Simulation summary

DFT (r2SCAN) predicts that monoclinic CmVO4 (space group No. 14) has a calculated band gap of 3.27 eV.